Task: estimate the DFT (r2SCAN) result for a neutral Sr monovacancy (VSr) in Au3SrGe [C2/m, no. 12] (30-atom host supercell).
Answer: average outward relaxation of the first-neighbor shell around the defect -0.008 angstrom and largest displacement of a host atom 0.162 angstrom

Task: estimate the SevenNet-0 (machine-learned potential) result for Ag4TeO5 [I4/m].
Answer: VRH shear modulus G 22.83 GPa, VRH-averaged elastic modulus E 61.06 GPa, elastic stiffness constant C11 73.23 GPa, elastic stiffness constant C12 40.13 GPa, elastic stiffness constant C13 55.72 GPa and elastic stiffness constant C33 164.2 GPa

Task: estimate the r2SCAN+D3(BJ)-ATM result for a neutral He interstitial in Pd2SnSe3 [P-3] (36-atom cell, from the pure elements).
Answer: defect formation enthalpy ΔHf 0.88 eV

Q: What does MACE-MPA-0 (machine-learned potential) give for the (010) surface of Sc3Ga2N5 [Immm] (8.9 Å film)?
A: The surface energy γ is 1.02 J/m².

Q: What does hybrid DFT (HSE06) give for the (010) surface of Bi2Te2Se [P21/m] (6.5 Å film) (remark: doubtful: the cell's symmetry or starting geometry may have kept it from a lower structure)?
A: The surface energy γ is 0.25 J/m².

Q: What does DFT (r2SCAN) give for a neutral Zr-on-Cu antisite defect (ZrCu) (next to 1 Cu, 2 S, 2 Te and 2 Zr) in ZrCu2STe2 [P-1, no. 2] (24-atom host supercell)?
A: The average outward relaxation of the first-neighbor shell around the defect is 0.111 angstrom and the largest displacement of a host atom is 0.302 angstrom.

Q: What does r2SCAN+D3(BJ)-ATM give for a Zr atom occupying an In lattice site (ZrIn) in InAs (site fraction 1/27) (remark: doubtful)?
A: The substitution energy is 0.08 eV.

Q: What does DFT-PBEsol give for GaAlTe5 [I-4, no. 82]?
A: The polycrystalline P-wave velocity is 2.911 km/s, the polycrystalline transverse sound velocity is 1.850 km/s and the Debye characteristic temperature from elastic data is 194.2 K.

Task: estimate the DFT (r2SCAN) result for the ordered Ga0.5Al0.5BP2 (0 1 0) surface [Cm, no. 8] (3.5 Å thin film).
Answer: electron affinity χ 4.12 eV

Task: estimate the DFT-PBEsol result for CuAu6 [I4/mmm, no. 139] (remark: doubtful: the cells may differ in a second way, such as a distortion that only some of them made, so their differences needn't come from the stated change).
Answer: bulk modulus K 175 GPa

Task: estimate the DFT (r2SCAN) result for a neutral Ga monovacancy (VGa) (next to 6 Ga, 4 Hf and 2 Mo) in Ga5MoHf2 [I4/mmm, no. 139] (32-atom supercell, elemental reference states).
Answer: defect formation enthalpy ΔHf 1.55 eV

Q: What does DFT-PBEsol give for the Sn2LaLi (0 0 1) surface [Cmcm, no. 63] (11.3 Å thin film)?
A: The workfunction is 3.76 eV.

Task: estimate the MS-B86bl result for a N atom occupying an As lattice site (NAs) (site 2 of 3) in ordered InAs0.875Sb0.125 [R3, no. 146] (site fraction 1/14) (remark: doubtful: it includes the strain energy of another functional's geometry).
Answer: substitution energy 1.77 eV

Task: estimate the DFT (r2SCAN) result for Sc2C3N6 [R32, no. 155] (remark: doubtful).
Answer: electron effective mass m* 0.97 mₑ

Task: estimate the DFT (r2SCAN) result for a Co atom occupying a Zr lattice site (CoZr) in ZrBaO3 [I4/mcm, no. 140] (site fraction 1/6) (remark: doubtful: the moment doesn't fit the electron count, so bands are partly filled on this k-mesh).
Answer: total spin moment ms of the cell 4.875 Bohr magnetons and highest spin magnetic moment among all atomic sites 3.220 Bohr magnetons

Q: What does DFT (r2SCAN) give for Y4P3Sb [Cmmm]?
A: The ΔEf is -1.72 eV per atom.

Q: What does r2SCAN+rVV10 give for an Ag atom occupying a Nb lattice site (AgNb) in Nb3S4 [P63/m, no. 176] (site fraction 1/12)?
A: The substitution energy is 3.19 eV.

Task: estimate the DFT (r2SCAN) result for Al2CoRu [Cmmm, no. 65].
Answer: density of electronic states g(E) within roughly 0.4 eV on either side of the Fermi level 0.520 states/eV per atom, VRH shear modulus G 127.0 GPa, VRH-averaged elastic modulus E 315.9 GPa, VRH Poisson's ratio 0.244, polycrystalline P-wave velocity 7.216 km/s and polycrystalline transverse sound velocity 4.202 km/s

Task: estimate the DFT (r2SCAN) result for Rh substituting for Si in Fe5Si3 [P63/mcm] (8.33% Rh).
Answer: unit cell dimension a 6.771 angstrom, length of lattice vector c 4.662 angstrom, mean distance between the dopant and its 11 nearest neighbours 2.545 angstrom and change in cell volume per atom 2.516 %

Q: What does PET-OMat-S (machine-learned potential) give for ScYK2Te8 [P422, no. 89]?
A: The VRH shear modulus G is 15.35 GPa, the VRH-averaged elastic modulus E is 38.66 GPa, the highest Γ-point phonon frequency of the simulation cell is 188.7 1/cm, the ΔH_mix relative to KScTe4 (P4/nbm) and KYTe4 (P4/nbm) is -0.415 meV/atom, the VRH Poisson's ratio is 0.260 and the polycrystalline P-wave velocity is 3.071 km/s.

Task: estimate the hybrid DFT (HSE06) result for the scheelite-type RuKO4 (1 0 0) surface (8.5 Å thin film) (remark: doubtful: it includes the strain energy of another functional's geometry).
Answer: surface energy γ 0.30 J/m²

Q: What does DFT (LDA) give for ordered MgS0.6Te0.4 [Immm, no. 71] (remark: doubtful: it includes the strain energy of another functional's geometry)?
A: The ΔEf is -1.23 eV per atom.

Task: estimate the r2SCAN+SOC result for a Ti atom occupying a Mo lattice site (TiMo) (next to 5 Ge and 4 Si) in Mo3TaSi2Ge6 [Pm, no. 6] (site fraction 1/6).
Answer: density of electronic states g(E) within roughly 0.4 eV on either side of the Fermi level 0.342 states/eV per atom

Task: estimate the DFT-PBEsol result for P substituting for N (site 2 of 2) in Sc5MoN6 [C2/m] (1 in 18).
Answer: substitution energy 3.45 eV